Calculated properties

Compound & Case & Theory & Remark & Electronic energy of the post-reaction complex with respect to the separated reactants [kJ mol⁻¹] \\
\hline
aqueous cleavage of the Si-Si bond of SiF-Si under the dimer of a nine-atom cage cut from Si(100) and capped with H (a cluster model of silicon) by F⁻ & explicit solvation by 3 further H2O, 1 mol dm⁻³ etchant, by an associative mechanism & ωB97M-V/SMD//B3LYP-D4 & this method missed its lab check & -158.0 \\
H3PO4 attack on a Si(OSiH3)(OH)2-OSiH3 cluster representing SiO2 with Si–O bond rupture in aqueous medium & explicit solvation by 3 further H2O, 1 mol dm⁻³ etchant, by an associative mechanism & ωB97M-V/SMD//B3LYP-D4 & this method missed its lab check & -45.0 \\
Si-H bond cleavage in Si(GeH3)(OH)2-H (a cluster model of SiGe) by F⁻ in aqueous solution & explicit solvation by 3 further H2O, 1 mol dm⁻³ etchant, by an associative mechanism & ωB97M-V/SMD//B3LYP-D4 & this method missed its lab check & -106.3 \\
Si-Si scission by F⁻(aq) (Si model cluster: SiH2(OH)-SiH(SiH3)2) & explicit solvation by 3 further H2O, 1 mol dm⁻³ etchant, by an associative mechanism & ωB97M-V/SMD//B3LYP-D4 & this method missed its lab check & -123.3 \\
HF attack on a GeCl(OH)2-OGeH3 cluster representing GeO2 with Ge–O bond rupture in aqueous medium & explicit solvation by 3 further H2O, 1 mol dm⁻³ etchant, by an associative mechanism & ωB97M-V/SMD//B3LYP-D4 & this method missed its lab check & -52.9 \\
F⁻-mediated splitting of Ge(SiH3)(OH)2-SiH3 (SiGe model cluster) at its Ge–Si bond under aqueous conditions & 1 further explicit water, etchant at 1 mol/L, associative path & ωB97M-V/SMD//B3LYP-D4 & this method missed its lab check; with so few waters the separated reactants lie too high, so the etchant seems too reactive & -39.0 \\
reaction of the SiO2 model cluster Si(OSiH3)(OH)2-OSiH3 with two molecules of HF in water that breaks the Si–O bond & associative reaction path, 1 M etchant as a preformed complex, 3 added explicit waters & ωB97M-V/SMD//B3LYP-D4 & this method missed its lab check & -48.7 \\
OH⁻-induced Si–N scission of Si(OSiH3)3-NHSiH3 (SiON cluster model) in water & explicit solvation by 3 further H2O, 1 mol dm⁻³ etchant, by an associative mechanism & ωB97M-V/SMD//B3LYP-D4 & this method missed its lab check & -112.7 \\
the aqueous cleavage of the Si-O bond of Si(CH3)(OH)2-OSi(OH)3 (a cluster model of a low-k organosilicate) by HF2⁻ & 3 further explicit waters, etchant at 1 mol/L, associative path & ωB97M-V/SMD//B3LYP-D4 & this method missed its lab check & -83.2 \\
cleavage of the Si–C bond in Si(OSiH3)3-CH3, a molecular model of low-k organosilicate glass, by the NH2O⁻ ion in water & explicit solvation by 3 further H2O, 1 mol dm⁻³ etchant, by an associative mechanism & ωB97M-V/SMD//B3LYP-D4 & this method missed its lab check & -164.9 \\
the aqueous cleavage of the Si-O bond of Si(OH)2F-OSiH3 (a cluster model of SiO2) by H2SO4 & 3 further explicit waters, etchant at 1 mol/L, its parts already together, associative path & ωB97M-V/SMD//B3LYP-D4 & this method missed its lab check & -23.5 \\
aqueous cleavage of the Ge-O bond of Ge(OH)2F-OSiH3 (a cluster model of SiGe's oxide) by H2O2 (keeping its O-O bond) & explicit solvation by 3 further H2O, 1 mol dm⁻³ etchant, by an associative mechanism & ωB97M-V/SMD//B3LYP-D4 & this method missed its lab check & -31.4 \\
aqueous cleavage of the Si-N bond of Si(NH2)3-NHSiH3 (a cluster model of silicon nitride) by acetic acid & explicit solvation by 3 further H2O, 1 mol dm⁻³ etchant, by an associative mechanism & ωB97M-V/SMD//B3LYP-D4 & this method missed its lab check & -104.5 \\
the aqueous cleavage of the Si-N bond of Si(OH)-NH at a corner of the cage Si4(NH)6, whose other corners bear H (a cluster model of silicon nitride) by F⁻ & 3 further explicit waters, etchant at 1 mol/L, associative path & ωB97M-V/SMD//B3LYP-D4 & this method missed its lab check & -131.1 \\
aqueous cleavage of the Si-N bond of Si(SiH3)(NH2)2-NHSiH3 (a cluster model of silicon-rich nitride) by H3PO4 & explicit solvation by 3 further H2O, 1 mol dm⁻³ etchant, by an associative mechanism & ωB97M-V/SMD//B3LYP-D4 & this method missed its lab check & -104.7 \\
Ga–O bond cleavage in the gallium silicate cluster model Ga(OH)2(H2O)–OSi(OH)3 by HF with H3O⁺ in aqueous solution & 3 more waters included explicitly, 1 mol dm⁻³ etchant with its components already associated, metal first takes up the new ligand & ωB97M-V/SMD//B3LYP-D4 & this method missed its lab check; includes the metal's uptake of water; the metal may hold too few waters; forms with a further bridge, which can be much lower, were left out & -113.7 \\
aqueous cleavage of the Si-O bond of Si(OPO(OH)2)(OSiH3)2-OSiH3 (a cluster model of SiO2) by HF & explicit solvation by 3 further H2O, 1 mol dm⁻³ etchant, by an associative mechanism & ωB97M-V/SMD//B3LYP-D4 & this method missed its lab check & -74.3 \\
the aqueous cleavage of the Si-N bond of Si(CH3)2(NH2)-NHSiH3 (a cluster model of SiCN) by water (helped by H3PO4) & 3 further explicit waters, etchant at 1 mol/L, associative path & ωB97M-V/SMD//B3LYP-D4 & this method missed its lab check & -108.0 \\
water-induced splitting of the Si–N linkage of Si(NH2)2F-NHSiH3 (a molecular model of silicon nitride) in aqueous media & microsolvated by 4 additional waters, in pure water, associative channel & ωB97M-V/SMD//B3LYP-D4 & this method missed its lab check & -138.0 \\
the aqueous oxidation of the Ge-Si bond of Ge(SiH3)(OH)2-SiH3 (a cluster model of SiGe) by H2O2 with NH3 & 3 further explicit waters, etchant at 1 mol/L, its parts already together, multistep oxidation & ωB97M-V/SMD//B3LYP-D4 & this method missed its lab check & -498.5 \\
aqueous cleavage of the B-N bond of B(OH)2-NHB(NH2)2 (a cluster model of boron nitride) by water & microsolvated by 3 additional waters, in pure water, associative channel & ωB97M-V/SMD//B3LYP-D4 & this method missed its lab check & -59.4 \\
the aqueous cleavage of the In-As bond of InCl2(H2O)-AsH2 (a cluster model of InAs) by HBr & 3 further explicit waters, etchant at 1 mol/L, its parts already together, a path on which the metal first binds the new group & ωB97M-V/SMD//B3LYP-D4 & this method missed its lab check; includes the metal's uptake of water; the metal may hold too few waters & -65.9 \\
the aqueous oxidation of the Si-Ge bond of SiH(GeH3)(OH)-GeH3 (a cluster model of SiGe) by peracetic acid & 3 further explicit waters, etchant at 1 mol/L, multistep oxidation & ωB97M-V/SMD//B3LYP-D4 & this method missed its lab check & -509.2 \\
Si–O bond cleavage in Si(OH)3-OAl(OH)2(H2O) (aluminum silicate cluster model) by HF2⁻ in aqueous solution & explicit solvation by 3 further H2O, 1 mol dm⁻³ etchant, by an associative mechanism & ωB97M-V/SMD//B3LYP-D4 & this method missed its lab check; includes the metal's uptake of water; the metal may hold too few waters; forms with a further bridge, which can be much lower, were left out & -86.4 \\